Computed values

DFT (PBE) predicts that the (010) surface of NiCuAl2 [Cm] (4.4 Å film) (remark: doubtful) has a D(E) averaged from about 0.2 eV below to about 0.2 eV above EF of 0.485 states/eV per atom.